At the PBE level, InGa2N3 (Cm, #8) ((100) in-plane biaxial strain of +1%) shows a unit-cell parameter a of 12.20 Å, a unit cell dimension b of 3.362 Å, a cell length c of 8.065 Å, a ρ_calc of 6.173 g/cm3, a mean distance to the closest neighbouring atom of 2.007 Å and a d_min(N–first shell) of 1.958 Å.
According to PBEsol, Sc2InAlO6 (R3, #146) has a Debye temperature Θ_D from the average sound velocity of 608.9 K.
At the PET-MAD-S 1.6 (machine-learned potential) level, In7GaP4As4 (Pmm2, #25) ((001) in-plane biaxial strain of -0.8%) shows an atomic volume of 26.1 Å³ per atom.
At the HSE06 level, CaFeOS (Cmc2_1, #36) ((001) in-plane biaxial strain of -1.5%) shows a maximum local spin moment of 3.435 Bohr magnetons.